First-principles data

fluorine-covered α-cristobalite SiO₂(101) at 4.9 F atoms/nm², etch step (*O)2SiF2 + ClF3(g) → (*O)SiF3 + *OClF2 (ClF3 breaking the Si-O back bond; once the site has reacted with 1 HF), 1.63 nm² slab model by r²SCAN+rVV10 (remark: not checked against measurements; other bonds change too) → reaction energy (from the separated reactants to the product) -0.37 eV
4H-SiC (P6₃mc), Cᵢ, N↑ − N↓ equivalent to 1 μB at q = +1 and 2 μB at q = 0 by HISS (remark: the spin is unsure) → mass-weighted displacement ΔQ between the charge states (+1/0) 0.82 amu^½ Å, largest displacement of an atom between the charge states (+1/0) 0.07 Å
SiFI₂* on Ni/Si-terminated NiSi(111) by rev-vdW-DF2 → shortest bond from adsorbate Si to surface Ni 2.18 Å, shortest bond from adsorbate I to surface Si 2.70 Å, F-Si bond length within the adsorbate 1.61 Å, longest Si-I bond length within the adsorbate 2.75 Å
hcp Ru (112̄2)[11̄00] symmetric tilt boundary by PBEsol + Landauer transport (remark: the same calculation in r2SCAN missed its lab check) → specific resistance 0.393 fΩ m², mean electron reflection probability 39.6 %, Landauer conductance per area 1.009 ×10¹⁵ S/m²
KHg (P-1), r2SCAN structure, axes a < b < c by PBEsol + Boltzmann transport with a constant mean free path (remark: the same calculation in r2SCAN missed its lab check; so anisotropic that a polycrystal's value can lie far from the mean) → apparent carrier density from the size of the mean Hall coefficient at 295 K 2.11 ×10²² cm⁻³, Hall mobility at 295 K per nm of mean free path 0.739 cm²/(V s)
trigonal La₂PI₂ (P3̄m1), geometry optimized at the r²SCAN level by r²SCAN + Boltzmann transport with a constant relaxation time (remark: this method missed its lab check on Hall coefficients for a constant mean free path; without dispersion, so weakly bound layers or chains may lie too far apart; so anisotropic that a polycrystal's value can lie far from the mean; numerically unsure, as it hardly conducts in one direction) → ordinary weak-field Hall coefficient at 295 K (negative if electron-like) (field along a) -3.99 ×10⁻¹⁰ m³/C, ordinary weak-field Hall coefficient at 295 K (negative if electron-like) (field along c) -8.58 ×10⁻¹⁰ m³/C, ordinary weak-field Hall coefficient at 295 K (negative if electron-like) (averaged over directions) -5.52 ×10⁻¹⁰ m³/C
Cu at an Ta site in a-Ta₂N, arithmetic mean over sites by RPBE on r²SCAN geometries (remark: not checked against measurements; a learned potential made the glass; only 1 site gave a value; sites were chosen for an easy hop of the host's atom) → barrier to hop into a neighbouring Ta vacancy 0.24 eV
the Ta-terminated rock-salt TaN(111) / Si-terminated fluorite CoSi2(111) junction, listed from the bottom up, matched at 13:9 surface cells, strained by up to 0.3%, each crystal's close-packed rows turned from the last one's by 14° by r2SCAN (remark: an idealized interface) → interlayer spacing (between the lower TaN and the upper CoSi2) 2.02 Å, shortest N-Si distance (between the lower TaN and the upper CoSi2) 3.18 Å, shortest N-Co distance (between the lower TaN and the upper CoSi2) 3.54 Å, shortest Ta-Si distance (between the lower TaN and the upper CoSi2) 2.43 Å, shortest Ta-Co distance (between the lower TaN and the upper CoSi2) 2.76 Å
CH₃C(O)CHC(CH₂)O* on Co/Si-terminated CoSi(100) by r²SCAN+rVV10//rev-vdW-DF2 (remark: the same calculation in rev-vdW-DF2 missed its lab check; the slab's lower magnetic state isn't used) → formation energy (against CH4(g), H2O(g) and H2(g)) 4.46 eV
Ba-substituted Ruddlesden-Popper Sr₂TiO₄ (1 Ba on Sr sites per 4 f.u.), P4mm, cell relaxed at zero pressure by r²SCAN+rVV10 (remark: not checked against measurements) → effective coordination number of Ba 8.8, largest displacement of Ba from its ideal site 0.09 Å, mean bond length of Ti 1.958 Å, shortest bond of Ti 1.941 Å, effective coordination number of Ti 6, largest displacement of Ti from its ideal site 0.05 Å
tetragonal Zn₂SnO₄ (P4₁22), Ca_{Sn} by DD-RSH-CAM (remark: the carriers may be the host's own; a charge may not be stable) → highest stable charge 2 e
hexagonal La₂O₃ (P3̄m1), Mn_{La}, spin magnetic moments of 3 and 4 μB in charge states +1 and 0, respectively, metastable in charge state 0 by HISS (remark: one charge is never the lowest (negative U); the host also self-traps holes; such barriers missed their lab check, and real ones can be far lower) → Marcus capture barrier (hole capture at charge 0) 0.00 eV
orthorhombic Y₂Ni₂In (Cmmm), r2SCAN-relaxed structure, c < a < b by r²SCAN with spin–orbit coupling + Boltzmann transport with a constant mean free path (remark: the same calculation in r2SCAN missed its lab check; a component's sign depends on the scattering that is assumed; so anisotropic that a polycrystal's value can lie far from the mean) → ordinary weak-field Hall coefficient at 295 K (negative if electron-like) (field along a) -2.90 ×10⁻¹⁰ m³/C, ordinary weak-field Hall coefficient at 295 K (negative if electron-like) (field along b) 0.318 ×10⁻¹⁰ m³/C, ordinary weak-field Hall coefficient at 295 K (negative if electron-like) (field along c) 0.368 ×10⁻¹⁰ m³/C, ordinary weak-field Hall coefficient at 295 K (negative if electron-like) (averaged over directions) -0.738 ×10⁻¹⁰ m³/C
surface reaction Co(cyclo[C(CHCH₃)CHCHCHCH])_ads → Co_ads + cyclo[C(CHCH₃)CHCHCHCH]_ads on Co(0001) by rev-vdW-DF2 → Co-C distance in the transition state (breaking bond) 2.53 Å, magnitude of the transition state's imaginary frequency (rigid slab) 23 cm-1, net Bader charge on the adsorbate in the transition state -0.52 e, zero-point correction to the forward barrier -0.01 eV
SiMe4 adsorbed on β-Si3N4(0001) with 6.0 F and 6.0 NH per nm², not dissociated, surface concentration 0.67E14 cm-2 by HSE06-D3//r²SCAN+rVV10 (remark: not checked against measurements) → adsorption energy (negative if bound) -0.42 eV
O vacancy with added 2 F near the interface of orthorhombic Hf0.5Zr0.5O2(100) on amorphous SiO2, in orthorhombic Hf₀.₅Zr₀.₅O₂, 0.3 Å from interface 1 by HSE06 (remark: one site in one model; not checked against measurements) → passivation reaction energy (negative if exothermic) exchanging atoms with F2 molecules (Fermi level at mid-gap of orthorhombic Hf0.5Zr0.5O2) -6.73 eV, passivation reaction energy (negative if exothermic) from 2 HF, releasing H2 (Fermi level at mid-gap of orthorhombic Hf0.5Zr0.5O2) -0.92 eV